formula	case	functional	remark	result
metal-ferroelectric-metal stack of (001)-oriented Pca2_1 Hf<sub>0.5</sub>Zr<sub>0.5</sub>O<sub>2</sub> and Si-terminated CoSi<sub>2</sub>(001) at zero bias	16 cation planes thick, ordered alloy, fluorite-type CoSi2 strained to fit the film, abrupt single-domain model, polarization counted from cubic fluorite, at the interface that the polarization points away from	r²SCAN+rVV10	not checked against measurements; the electrode is strained by up to 5.1%	2D density of O(film)···Si(electrode) close contacts 7.6 per nm²; length of the shortest contact between oxygen in the film and silicon in the electrode 1.68 Å; mean contact distance between the film's oxygen and the electrode's silicon atoms 1.68 Å; 2D density of Zr(film)···Si(electrode) close contacts 7.6 per nm²; length of the shortest contact between zirconium in the film and silicon in the electrode 3.14 Å; mean contact distance between the film's zirconium and the electrode's silicon atoms 3.25 Å
metal-ferroelectric-metal stack of (001)-oriented Pca2_1 HfO<sub>2</sub> and Si-terminated WSi<sub>2</sub>(001) at zero bias	8 cation planes thick, tetragonal WSi2 strained to fit the film, abrupt single-domain model, polarization counted from cubic fluorite, at the interface that the polarization points away from	r²SCAN+rVV10	not checked against measurements	2D density of O(film)···Si(electrode) close contacts 7.6 per nm²; length of the shortest contact between oxygen in the film and silicon in the electrode 1.66 Å; mean contact distance between the film's oxygen and the electrode's silicon atoms 1.69 Å; 2D density of O(film)···W(electrode) close contacts 1.9 per nm²; length of the shortest contact between oxygen in the film and tungsten in the electrode 2.37 Å; mean contact distance between the film's oxygen and the electrode's tungsten atoms 2.37 Å